crystal, symmetry, functional, E_f [eV atom⁻¹]
Pt4NiCu3, P4/mmm, DFT (r2SCAN), -0.15